First-principles data

CCSD(T)//ωB97X-D3(BJ) gives the gas-phase dissociative ionization e⁻ + AsH(OMe) → AsH + OCH3⁺ (rearranged) + 2 e⁻ (remark: not checked against measurements) a thermochemical threshold at 0 K of 9.93 eV.
B2GP-PLYP-D3(BJ)//ωB97X-D3(BJ) predicts that the process SbFCl(g) + e⁻ → SbCl(g) + F⁺(g) + 2e⁻ (remark: not checked against measurements) has a thermochemical threshold at 0 K of 21.69 eV.
r2SCAN-D4//ωB97X-D3(BJ) gives the gas-phase dissociative electron attachment e⁻ + AsH2(vinyl) → AsH(vinyl) + H⁻ (remark: not checked against measurements) a thermochemical threshold at 0 K of 2.14 eV.
r2SCAN-D4//ωB97X-D3(BJ) predicts that the gas-phase ion-pair process e⁻ + SeCl(NH2) → SeCl⁺ + NH2⁻ + e⁻ (remark: not checked against measurements) has a thermochemical threshold at 0 K of 11.20 eV.
ωB97M-V//ωB97X-D3(BJ) predicts that the gas-phase dissociative electron attachment e⁻ + W(O)H → WO + H⁻ (remark: not checked against measurements; a ground state's spin is unsure) has a thermochemical threshold at 0 K of 1.90 eV.
r2SCAN-D4//ωB97X-D3(BJ) predicts that the gas-phase dissociative ionization e⁻ + C2F5CH2OH → CF3CFCH2OH⁺ (rearranged) + F + 2 e⁻ (parent molecule: 2,2,3,3,3-pentafluoro-1-propanol) has a thermochemical threshold at 0 K of 13.25 eV.
ωB97M-V//ωB97X-D3(BJ) gives the reaction AlH2(PH3)(g) + e⁻ → AlH(PH3)⁺(g) + H(g) + 2e⁻ (remark: not checked against measurements) a thermochemical threshold at 0 K of 9.26 eV.
CCSD(T)//ωB97X-D3(BJ) predicts that the gas-phase dissociative electron attachment e⁻ + CCl2Br2 → CClBr2 + Cl⁻ (remark: not checked against measurements) has a thermochemical threshold at 0 K of -0.63 eV.
CCSD(T)//ωB97X-D3(BJ) predicts that the dissociative attachment process e + TiClBr3 → Br⁻ + TiClBr2 in the gas phase (remark: not checked against measurements; some of this molecule's thresholds have a large triples correction) has a thermochemical threshold at 0 K of 0.07 eV.
B2GP-PLYP-D3(BJ)//ωB97X-D3(BJ) predicts that the gas-phase ion-pair formation e⁻ + AsH2(OiPr) → AsH2⁻ + OiPr⁺ (rearranged) + e⁻ (remark: not checked against measurements) has a thermochemical threshold at 0 K of 7.36 eV.
r2SCAN-D4//ωB97X-D3(BJ) gives the reaction HfH2F(g) + e⁻ → HfH2⁺(g) + F(g) + 2e⁻ (remark: not checked against measurements; a structure keeps a stray imaginary mode) a thermochemical threshold at 0 K of 14.26 eV.
B2GP-PLYP-D3(BJ)//ωB97X-D3(BJ) predicts that the gas-phase ion-pair formation e⁻ + TeEtF → TeF⁻ + C2H5⁺ + e⁻ (remark: not checked against measurements) has a thermochemical threshold at 0 K of 8.21 eV.
B2GP-PLYP-D3(BJ)//ωB97X-D3(BJ) gives the dissociative attachment process e + GeOF2 → F⁻ + GeOF in the gas phase (remark: not checked against measurements) a thermochemical threshold at 0 K of 1.39 eV.
PBE0-D3(BJ)//ωB97X-D3(BJ) predicts that the gas-phase ion-pair formation e⁻ + PbMe → Pb⁺ + CH3⁻ + e⁻ (remark: not checked against measurements) has a thermochemical threshold at 0 K of 8.69 eV.
r2SCAN-D4//ωB97X-D3(BJ) predicts that the process IrF6(g) + e⁻ → IrF5(g) + F⁺(g) + 2e⁻ (remark: not checked against measurements; includes a large, rough spin-orbit shift) has a thermochemical threshold at 0 K of 21.19 eV.
ωB97M-V//ωB97X-D3(BJ) predicts that the gas-phase dissociative electron attachment e⁻ + TaCl2(OMe) → TaCl2 + OCH3⁻ (remark: not checked against measurements; spin-contaminated; a ground state's spin is unsure) has a thermochemical threshold at 0 K of 3.68 eV.